{"formula": "ZrC (zirconium monocarbide)", "sg": "Fm-3m", "case": "(111) surface plane, 16.3 Å slab, with a stepped cut in a cell of 6.66 × 6.66 Å at 60°, for the Zr atom 1.33 Å below the outermost atom", "xc": "DFT-r2SCAN", "remark": "may depend on the slab's thickness; r2SCAN probably overstates the clean faces' magnetism", "net Bader charge [e]": 1.59, "shortest Zr-C interatomic distance [angstrom]": 2.214, "local magnetic moment [Bohr magnetons]": 0.17}
{"formula": "layered hexagonal (held flat) Ga0.75Sc0.25N with In on 8.33% of the cation sites", "case": "stress-free, one quasi-random Ga32Sc12In4N48 cell", "xc": "r2SCAN+rVV10", "effective coordination number of gallium": 3.9, "mean bond distance of Ga to its bonded neighbours [angstrom]": 1.987, "effective coordination number of indium": 4.6, "mean bond distance of In to its bonded neighbours [angstrom]": 2.166, "effective coordination number of scandium": 4.6, "mean bond distance of Sc to its bonded neighbours [angstrom]": 2.124}